MgIrP(010) surface [P21/c], 10.3 Å film by HSE06 => vacuum work function 4.49 eV